Simulation summary

crystal & symmetry & system & functional & remark & result \\
\hline
orthorhombic Mo2 P4 Ta1 Ti1 & Amm2 & - & r2SCAN & - & density of states within about 0.2 eV of the Fermi level 0.344 states/eV per atom \\
orthorhombic As3 In4 N1 & Amm2 & - & PBEsol & - & density of states within about 0.2 eV of the Fermi level 0.176 states/eV per atom \\
Co3PtSi4 & R3 & - & PBEsol & - & density of states within about 0.2 eV of the Fermi level 0.440 states/eV per atom; shear modulus (Hill average) 87.29 GPa; Young's modulus (Hill average) 232.8 GPa; elastic constant C11 350.1 GPa; elastic constant C12 171.8 GPa; elastic constant C13 169.1 GPa \\
cubic Al4 Mg1 Y1 & F-43m & - & WC & - & density of states within about 0.2 eV of the Fermi level 0.704 states/eV per atom \\
monoclinic Ge1 Mo1 O2 & C2/m & ε$_{biax}$ = -3% in the (010) plane & MGGAC & - & density of states within about 0.2 eV of the Fermi level 0.334 states/eV per atom; mean Fermi velocity 6.464 10⁵ m/s \\
cubic Al3 Fe5 & Im-3m & - & LDA & - & density of states within about 0.2 eV of the Fermi level 0.950 states/eV per atom; spin polarisation near the Fermi level -38.02 %; largest spin moment on one atom 2.002 μB \\
ScCu2In & Fm-3m & on the lattice of GdCu2In & r2SCAN+SOC & - & density of states within about 0.2 eV of the Fermi level 0.380 states/eV per atom \\
monoclinic Al3 As1 Ga1 N3 & Cm & - & PBEsol & - & density of states within about 0.2 eV of the Fermi level 0.096 states/eV per atom \\
cubic Sb1 Zr3 & Pm-3m & - & r2SCAN & - & density of states within about 0.2 eV of the Fermi level 1.267 states/eV per atom; mean Fermi velocity 3.158 10⁵ m/s; Drude plasma energy (mean over directions) 4.621 eV; resistivity times mean free path, ρλ (mean over directions) 9.454 10⁻¹⁶ Ω m² \\
Sr2Ru4Ge2AsP & Amm2 & +2% biaxial strain in the (100) plane & HSE06 & doubtful & density of states within about 0.2 eV of the Fermi level 0.324 states/eV per atom \\
tetragonal C1 La1 Mo2 Si2 & P4/mmm & - & LDA (VWN) & - & density of states within about 0.2 eV of the Fermi level 0.507 states/eV per atom \\
tetragonal Co1 Ge2 Ir1 Lu1 & I-4m2 & ε$_{biax}$ = -1.5% in the (001) plane & PBEsol & - & density of states within about 0.2 eV of the Fermi level 0.406 states/eV per atom; energy relative to the unstrained cell 6.207 meV/atom; mean in-plane stress, positive in tension -4.216 GPa \\
tetragonal Mg1 Pt1 Si1 & P4/nmm & at the lattice parameters of MgNiSi & M06-SX & - & density of states within about 0.2 eV of the Fermi level 0.244 states/eV per atom \\
tetragonal Mg1 Pt4 Sb1 Zn1 & P4/mmm & - & HSE12+SOC & - & density of states within about 0.2 eV of the Fermi level 0.222 states/eV per atom \\
cubic Cr2 Pt1 & Fd-3m & - & r2SCAN & - & density of states within about 0.2 eV of the Fermi level 1.109 states/eV per atom \\
monoclinic Al1 Ti1 & P2$_1$/m & - & r2SCAN+rVV10+SOC & - & density of states within about 0.2 eV of the Fermi level 0.911 states/eV per atom \\
MgTiCu4 & F-43m & - & LDA & - & density of states within about 0.2 eV of the Fermi level 0.556 states/eV per atom \\
hexagonal Al1 Mg1 Zn1 & P-62m & - & r2SCAN-L & - & density of states within about 0.2 eV of the Fermi level 0.343 states/eV per atom \\
hexagonal As1 C1 Ti2 & P6$_3$/mmc & - & LAK & - & density of states within about 0.2 eV of the Fermi level 0.628 states/eV per atom \\
orthorhombic Cu1 Ni1 Ru1 Ta1 & Pmmm & - & PBEsol & - & density of states within about 0.2 eV of the Fermi level 0.237 states/eV per atom; mean Fermi velocity 3.674 10⁵ m/s \\
IrNi & Pm-3m & on the lattice of IrAl & HSE06 & - & density of states within about 0.2 eV of the Fermi level 0.604 states/eV per atom; spin polarisation near the Fermi level -48.41 %; largest spin moment on one atom 1.309 μB \\
tetragonal Al1 W2 & I4/mmm & - & r2SCAN+SOC & - & density of states within about 0.2 eV of the Fermi level 0.701 states/eV per atom; mean Fermi velocity 3.875 10⁵ m/s \\
NbZn2Al & P4/mmm & - & PBEsol & - & density of states within about 0.2 eV of the Fermi level 0.237 states/eV per atom; mean Fermi velocity 6.601 10⁵ m/s; shear modulus (Hill average) 91.32 GPa; Young's modulus (Hill average) 224.7 GPa; elastic constant C11 248.8 GPa; elastic constant C12 83.28 GPa \\
monoclinic H1 N2 Sr2 & C2/c & - & r2SCAN & - & density of states within about 0.2 eV of the Fermi level 0.350 states/eV per atom \\
hexagonal ordered Ga$_{0.875}$Al$_{0.125}$ & P-6m2 & - & r2SCAN & - & density of states within about 0.2 eV of the Fermi level 0.382 states/eV per atom \\
cubic Mo5 Ta3 & Im-3m & - & vdW-DF3-opt1 & - & density of states within about 0.2 eV of the Fermi level 0.509 states/eV per atom \\
FeCr2S4 & C2/m & -1.6% biaxial strain in the (001) plane & LDA & - & density of states within about 0.2 eV of the Fermi level 0.695 states/eV per atom \\
IrCuAl2 & P63mc & - & r2SCAN & - & density of states within about 0.2 eV of the Fermi level 0.391 states/eV per atom \\
antiperovskite La$_3$AlC & - & - & optB88-vdW & - & density of states within about 0.2 eV of the Fermi level 0.773 states/eV per atom \\
SrRh2P2 & I4/mmm & on the lattice of BaRh2P2 & LDA & - & density of states within about 0.2 eV of the Fermi level 0.553 states/eV per atom \\
tetragonal Be1 Cd3 N2 O1 & P4/mmm & at the lattice parameters of Ca$_3$BeN$_2$O & SCAN & - & density of states within about 0.2 eV of the Fermi level 0.093 states/eV per atom \\
tetragonal Fe6 Ga1 Ge1 & P4/mmm & - & AM05 & - & density of states within about 0.2 eV of the Fermi level 0.531 states/eV per atom; spin polarisation near the Fermi level -64.41 %; largest spin moment on one atom 2.323 μB \\